Computed values

tetragonal Cd5TeSe4 (space group I-4) by r2SCAN+rVV10 => binding energy of a hydrogen-like donor 12.5 meV, orbital radius of a hydrogen-like donor 56.8 Å, static permittivity that screens a point charge 10.1
chalcopyrite CdGeP2 by r²SCAN => binding energy of a hydrogen-like donor 8.3 meV, orbital radius of a hydrogen-like donor 65.6 Å, static permittivity that screens a point charge 13.2
triclinic TeSe (space group P1) by r2SCAN+rVV10 => binding energy of a hydrogen-like donor 3.2 meV, orbital radius of a hydrogen-like donor 96.2 Å, static permittivity that screens a point charge 23.7
Na2ZnSe2 (space group Ibam) by r²SCAN => binding energy of a hydrogen-like donor 32.8 meV, orbital radius of a hydrogen-like donor 21.0 Å, static permittivity that screens a point charge 10.6